Calculated properties

formula, symmetry, system, method, result
KIrS2, R-3m, -, r2SCAN, a-axis lattice constant 3.707 Å; cell parameter along the c axis 20.12 Å
trigonal AlAuLu, P31m, -, PBEsol, N(E) within ~0.4 eV of EF 0.487 states/eV per atom
triclinic AgAsSe₄Tl₂, P1, "neutral As-on-Se antisite defect (site 3 of 4), supercell size: 32 atoms", PBEsol, net μ_spin per cell 0.994 μB; largest local magnetic moment (spin contribution) 0.167 μB
tetragonal BaFeP₂Rh, I-4m2, "neutral Rh-on-Fe antisite defect, supercell size: 25 atoms", r2SCAN+rVV10, N(E) within ~0.4 eV of EF 0.456 states/eV per atom